DFT results

hexagonal zirconium diboride (ZrB2) (P6/mmm), Bi diffusion by exchange with a vacancy, substitutional on the Zr site, paired with a Zr vacancy, chemical potentials limited by the elemental phases or spontaneous vacancy formation, competing compounds neglected
functional: RPBE on r2SCAN geometries
remark: the same calculation in r2SCAN missed its lab check; may not be converged with the cell's size; an upper bound; diffusion in real samples may be far faster
Zr-rich activation energy for diffusion via equilibrium vacancies: 9.77 eV
B-rich activation energy for diffusion via equilibrium vacancies: 6.78 eV

alpha-Al2O3 (R-3c), Ga on Al's site next to interstitial H, net spin 1 μB at charge 0 and 0 μB at charge -1
functional: HSE06
remark: one charge is never the lowest (negative U)
transition level ε(0/-) measured from the VBM: 4.53 eV
transition level ε(0/-) measured down from the CBM: 3.58 eV

bare Rh(111), reaction Cl* + SiMe3* → SiMe3Cl (ligand's removal by a reducing agent's fragment; following SiMe3Cl → SiMe3* + Cl*; the grafted Si is bonded to one Rh of the surface), 0.99 nm² cell
functional: transition-state theory on rev-vdW-DF2//r2SCAN+rVV10
remark: not checked against measurements; its electronic state is in doubt; r2SCAN+rVV10's magnetism here may be an artefact
log10 of k in 1/s for the activated step at a temperature of 100 °C: -8.5
log10 of k in 1/s for the activated step at a temperature of 200 °C: -4.0
log10 of k in 1/s for the activated step at a temperature of 300 °C: -1.1
log10 of k in 1/s for the activated step at a temperature of 400 °C: 1.0

SiCl4 adsorbed on Si-terminated CoSi2(111) precovered with 5.4 Co per nm², 1.12 nm² cell
functional: rev-vdW-DF2
remark: this method missed its lab check on clean surfaces; it binds differently on the clean surface
shift in adsorption energy vs. the clean surface (positive if weaker): -0.62 eV

amorphous In-Ga-Zn oxide (In:Ga:Zn = 1:2:1), O atom (bonded to 1 In, 1 Ga and 2 Zn at 1.96 to 2.20 Å), defect-free, quenched sample 8
functional: HSE06 on r2SCAN geometries
remark: such values missed their lab check; a learned potential made the glass; the sign means little, as η is near 1
oxygen-17 quadrupolar coupling C_Q: 2.47 MHz

cubic molybdenum (Mo) (Im-3m), Cu-Cl pair (Cu on Mo's site and Cl on Mo's site), 108-site supercell, pair separation 4.12 Å, lattice-site separation 4.46 Å, 3 common host neighbors
functional: r2SCAN
closest Cl-Mo contact: 2.49 Å
off-centre shift of chlorine relative to its lattice site: 0.47 Å

hydroxylated α-cristobalite SiO2(101) (single silanols, 4.9 OH/nm²), C atom (in a molecule with no bond to the surface; bonded to 3 H and N) of intact adsorbed HNEtMe, surface coverage 0.61 nm⁻²
functional: HSE06 ΔSCF on r2SCAN+rVV10 geometries
remark: not checked against measurements; at best metastable, as a reacted form is lower
core-level C 1s binding-energy shift (relative to C bonded to 3 H and N in gaseous HNEtMe): 0.37 eV

wurtzite gallium nitride, Mo_i defect, charge +1, spin 1/2, about C3v symmetry, nucleus: Ga with 4 N at 1.93 to 1.96 Å, 3.85 Å from the atom with the most spin, mean of 3 alike
functional: DD-PBE0 on HSE06 geometries
remark: the isotropic part lacks core polarization
isotropic hyperfine parameter a(⁶⁹Ga): 21.2 MHz
axial hyperfine coupling constant b of ⁶⁹Ga (with A∥ = a + 2b): 1.12 MHz

amorphous form of Ga2O3, O atom (bonded to 3 Ga; 2.68 Å from the defect) at interstitial H (charge +1; as a hydroxyl; nearest metals Ga at 2.3 Å, Ga at 2.4 Å, Ga at 2.7 Å, Ga at 2.7 Å and Ga at 3.0 Å)
functional: r2SCAN
remark: such values missed their lab check; a learned potential made the glass
oxygen-17 quadrupolar coupling C_Q: 5.60 MHz
EFG tensor asymmetry: 0.13

H-precovered InN(0001), reaction site excepted, reaction SiH2Cl2(g) + NH2* → NH(SiH2Cl)* + HCl(g) (exchange with a surface group; the two bonds swap partners) at a surface In atom, three out of four top-layer atoms carry H, as does an In next to the site, 1.30 nm² simulation cell
functional: RPBE//r2SCAN+rVV10
remark: not checked against measurements; a higher saddle may lie on the way; the saddle may be that of another motion; the surface rearranged as it relaxed
activation energy from an intermediate: 1.62 eV
ETS relative to separated reactants: 0.65 eV
reverse barrier height with respect to an intermediate: 1.48 eV
max(Ej − Ei) over all states i and later states j of the reaction path, including the desorbed state: 1.62 eV

non-crystalline Ga-Zn oxide of metal composition Ga:Zn = 2:1, O atom (neighbours Ga at 1.79 Å (which has 4 O), Ga at 1.95 Å (4 O), Zn at 1.99 Å (4 O); 2.53 Å from the defect) at an O vacancy holding one H (charge -1; as H on metal; the missing O was bonded to 3 Ga; nearest metals Ga at 1.5 Å, Ga at 2.0 Å, Zn at 2.7 Å, Ga at 2.8 Å and Zn at 3.4 Å)
functional: HSE06 ΔSCF on r2SCAN geometries
remark: not checked against measurements; a learned potential made the glass; metals trap two of the electrons; without the cell's charged background, about 0.2 eV higher per unit of positive charge
O 1s core-level binding energy shift relative to the O average in the defect-free film: -0.76 eV

amorphous 4:1:1 indium-gallium-zinc oxide, O atom (bonded to 2 In and 2 Ga; 2.57 Å from the defect) at an O vacancy holding one H (charge +1; as H on metal; the missing O was bonded to 3 In; nearest metals In at 2.1 Å, In at 2.3 Å, In at 2.5 Å, In at 3.1 Å and In at 3.2 Å)
functional: r2SCAN
remark: such values missed their lab check; a learned potential made the glass
oxygen-17 quadrupolar coupling C_Q: -3.29 MHz
EFG tensor asymmetry: 0.73

(110) ZnF2 surface, ligand transfer F* + SiCl3(CH3) → Cl* + SiFCl2(CH3), which hands Cl to a top Zn atom (originally bonded to 5 F), lateral cell area of 1.65 nm²
functional: transition-state theory on RPBE//r2SCAN+rVV10
remark: r2SCAN+rVV10 missed its lab check on barriers
log10 of the rate per vacant site in s⁻¹ for barrier crossing from the gas phase, 1 Torr and 150 °C: -12.5
log10 of the rate per vacant site in s⁻¹ for barrier crossing from the gas phase, 1 Torr and 250 °C: -10.0
log10 of the rate per vacant site in s⁻¹ for barrier crossing from the gas phase, 1 Torr and 350 °C: -8.3

germanium (100)-(2×1) surface with one OH group and one hydrogen atom per dimer and the groups lined up on one side of the row, band of the antisymmetric N-C stretch of CH3 bonded to N (3 modes per cell) at the reacting site after the step O-H* + Hf(NMe2)4 → O-Hf(NMe2)3* + HNMe2, lateral cell size 1.3 nm²
functional: PBEsol
remark: another conformer than in r2SCAN+rVV10; the product may have lower forms
average bond length for the stretching mode: 1.448 Å

cubic boron nitride (BN) (F-43m), Mn_B defect, defect charge -1, electron spin 5/2, local symmetry close to Td
functional: PBEsol on HSE06 geometries
N↑ − N↓ summed over all B atoms: 0.37 electrons
N↑ − N↓ summed over all Mn atoms: 3.88 electrons
N↑ − N↓ summed over all N atoms: 0.75 electrons

formation of GeF(GeH3)(OGeH3)2 and GeH4 from HF and Ge(GeH3)2(OGeH3)2 in aqueous solution, 1 M undissociated species in pure water, implicit solvent only
functional: ωB97M-V/C-PCM//B3LYP-D4
remark: checked against only a few measurements
ΔG_rxn at 25 °C: -55.4 kJ mol⁻¹

amorphous In-Ga-Zn oxide (In:Ga:Zn = 1:4:1), O atom (bonded to 1 In, 2 Ga and 1 Zn; 3.81 Å from the defect) at interstitial H (charge +1; as a hydroxyl; nearest metals Ga at 2.5 Å, Ga at 2.6 Å, Ga at 2.6 Å, Ga at 3.1 Å and Ga at 3.2 Å)
functional: r2SCAN
remark: such values missed their lab check; a learned potential made the glass
oxygen-17 quadrupolar coupling C_Q: 2.33 MHz
EFG tensor asymmetry: 0.72

bare Ta(110) surface, F atom (bonded to 2 Ta of the surface) of reacted NF3 (split into N (on Ta) and 3 × F (on Ta)), surface coverage 0.81 nm⁻²
functional: r2SCAN+rVV10
remark: other products may be lower
shortest F(adsorbate)–Ta(surface) bond length: 2.09 Å
maximum F–Ta bond distance to the substrate: 2.14 Å
height above the topmost non-hydrogen atom of the adsorbate-free surface: 1.7 Å

Si3H8(ads) → SiH3SiH2SiH2(ads) + H(ads) on Si-terminated NbSi2(10-12), CH3O-precovered at 7.8 nm⁻², simulation cell of 1.53 nm² in the surface plane
functional: r2SCAN+rVV10//rev-vdW-DF2
remark: the same calculation in rev-vdW-DF2 missed its lab check on clean surfaces' barriers; the surface itself rearranges; an adsorbed state may be short-lived; it may split as it lands; the barrier may be too high, as the path starts above the reactants' lowest state; the layer rearranges into a higher form than its reference, and a lower one may exist
ETS − EIS, with the adsorbed reactant as initial state: 1.88 eV

aqueous H2O2–F⁻ oxidation of the Si–Si bond of SiH2F–SiH3 as a molecular model of silicon, 3 additional explicit water molecules, 1 M preassociated etchant, stepwise oxidation
functional: ωB97M-V/SMD//B3LYP-D4
remark: this method missed its lab check; the change with temperature is unreliable
Gibbs energy of activation at 80 °C taken as the largest increase from the reactants or any preceding minimum on or off the reaction path: 61.3 kJ mol⁻¹
log10 of the Eyring rate constant per bond (s⁻¹) at 80 °C and 1 M preassociated etchant: 3.8

amorphous ZnSnO3 network, reaction Zn-O + H2O → Zn-OH + H-O of one molecule with one Zn-O bond, at one typical 2.06 Å bond of the attacked ZnO5 unit, leaving-group O attached to 2 Sn and 2 Zn, its other bonds at 104°, 109° and 110° to this one
functional: rev-vdW-DF2 on r2SCAN+rVV10 geometries
remark: barely checked against measurements; a learned potential made the glass; other bonds change too; probably about 0.2 eV too low, to judge by coupled cluster on molecules; the search is unsure in glasses with a metal; the highest of 2 saddles; the H passes by way of another atom; the energy may include a settling of the glass; a higher saddle may lie on the way
energy of the transition state with respect to the separated reactants (free molecule and glass): 1.56 eV

O-deficient site (V_O) with added Cl close to the a-HfO2/a-SiO2 interface, 5.5 Å deep in a-HfO2, measured from interface 1
functional: r2SCAN
remark: one site in one model; a lower structure may be missing; not checked against measurements
reaction energy for defect passivation using Cl2 molecules as source or sink of atoms, Fermi level at the middle of the amorphous HfO2 band gap (exothermic negative): -2.29 eV
reaction energy of passivation by HCl with release of 1/2 H2, Fermi level at midgap of amorphous HfO2 (negative = exothermic): -1.32 eV

third intermediate in the aqueous cleavage of the Si-N bond of Si(NH2)(OH)2-N(SiH3)2 (a cluster model of silicon nitride) by HO2⁻ (keeping its O-O bond), 3 further explicit waters, etchant at 1 mol/L, associative path; at this point: adduct
functional: B3LYP-D4/C-PCM
distance between the central Si and the leaving N: 1.854 Å

reaction of adsorbed Al(CH3)2 with adsorbed NiCl2 to form adsorbed Al(CH3)2Cl and NiCl on Ni(111)
functional: optB88-vdW//rev-vdW-DF2
remark: this method puts whole depositions too far uphill; a bond is so stretched that an adsorbate may be little more than its pieces; a pose with a barely broken bond is lower
ΔE of reaction with adsorbates at infinite separation: 0.33 eV

Ge–Ge bond oxidation in Ge(GeH3)(OH)2-GeH3 (a germanium cluster model) by H2SO5 in aqueous solution, 3 additional explicit water molecules, 1 M preassociated etchant, stepwise oxidation
functional: PBE0-D3(BJ)/SMD//B3LYP-D4
remark: this method missed its lab check; the change with temperature is unreliable; ωB97M-V's barriers for Ge and SiGe are far above those from measured etch rates
log10 of the Eyring rate constant per bond (s⁻¹) at 80 °C and 1 M preassociated etchant: -1.0
log10 of the Eyring rate constant per bond (s⁻¹) at 130 °C and 1 M preassociated etchant: -0.4

rutile titanium dioxide (P42/mnm), Y_Ti defect, net spin moment: 1 μB for charge 0, 0 μB for charge -1
functional: DD-r2SCAN
remark: depends on the cell's size; from an extrapolated curve; such barriers missed their lab check, and real ones can be far lower
Marcus barrier for electron capture in charge state 0: 0.70 eV

HF-assisted H2O2 oxidation of the Si-Si bond of the Si model cluster Si(SiH3)3-SiH3 in aqueous solution, 3 additional explicit water molecules, 1 M preassociated etchant, stepwise oxidation
functional: ωB97M-V/SMD//B3LYP-D4
remark: this method missed its lab check
ΔG of the product complex vs. separated reactants (25 °C): -443.7 kJ mol⁻¹

O vacancy near the interface of SiO2 on the polar faces of 4H-SiC, 5.2 Å into the amorphous SiO2 from interface 1, the Si face, (0001), of 4H-SiC against SiO2, total charge +1, reaction: Si-H-Si → Si-Si + H on a nearby anion
functional: r2SCAN + harmonic transition-state theory
remark: one path at one site in one model; only H's modes are counted; no tunnelling; not checked against measurements
forward-rate isotope ratio, H over D, at T = 125 °C: 1.7
forward-rate isotope ratio, H over D, at T = 400 °C: 1.5

amorphous Al2O3 on amorphous SiO2, O atom (bonded to 1 H at 0.96 Å, 1 Si at 1.71 Å and 1 Al at 1.83 Å; bonded to the added H; 0.4 Å into the amorphous Al2O3 from the interface) at an O vacancy with added 2 H (charge +2; 0.4 Å into the amorphous Al2O3 from the interface) in a stack
functional: PBEsol ΔSCF on HSE06 geometries
remark: atoms' shifts narrowly missed their lab check; one small model of the interface; includes a wider rearrangement of the stack
O 1s BE shift (reference: mean peak position inside the amorphous Al2O3, defect absent): 3.12 eV
initial-state component of the O 1s binding-energy shift, referenced to the average peak position inside the pristine a-Al2O3: 2.48 eV
ΔBE(O 1s), final-state component, w.r.t. avg. BE inside defect-free a-Al2O3: 0.64 eV

β-silicon nitride, Al_Si defect, zero net charge, N↑ − N↓ = 1
functional: r2SCAN
separation between the aluminum atom and each of its 3 nearest nitrogen atoms: 1.82 Å
Al–N distance (4th nearest N atom): 1.88 Å

substitutional Sn on the Ru site at the Σ3 (112)[1-10] symmetric tilt grain boundary of CsCl-type RuAl, Ru substitutional site, 1.3 Å off the boundary plane, 1 solute/0.87 nm²
functional: r2SCAN
remark: not checked against measurements; the host has moments that may be an artifact
E_seg vs. substitutional solute in bulk RuAl (E_seg < 0: segregation favored): -0.50 eV

4H-SiC (P63mc) with Be on 6.25% of the C sites (3.0×10²¹ cm⁻³), periodic array of neutral dopants, site beside 4 Si (quasi-cubic), at the undoped r2SCAN lattice, site symmetry 3m, no spin-orbit coupling
functional: LAK on r2SCAN geometries
remark: not checked against measurements; another form is close in energy, and other methods may prefer it; one dopant per cell can't show mixed charge states
number of delocalized host-band carriers per dopant atom: 0.00